Experimentally, Ga0.75Al0.25As (alloy, F-43m) has a band gap of 1.81 eV (film, 300 K, direct, reflectivity).
Task: estimate the PBE0 result for monoclinic ordered Ga₀.₇₅Al₀.₂₅As [Cm, #8] (lattice parameters set to Ga₃AlP₄ values).
Answer: calculated lowest direct band-gap energy E_dir 1.788 eV

Q: What does hybrid DFT (HSE06) give for NaGaO2 [I-42d]?
A: The calculated lowest direct band-gap energy E_dir is 4.532 eV.

Experimentally, HfO2 (phase not stated) at ambient pressure has a smallest direct gap of 5.9 eV.
Task: estimate the DFT (LDA) result for orthorhombic HfO₂ [Pca2₁, #29] (at 5 GPa).
Answer: calculated lowest direct band-gap energy E_dir 4.524 eV

Q: What does DFT (r2SCAN) give for orthorhombic perovskite BiInO₃ [Pna2₁, #33] (+0.5% equibiaxial strain in (010))?
A: The calculated lowest direct band-gap energy E_dir is 3.590 eV.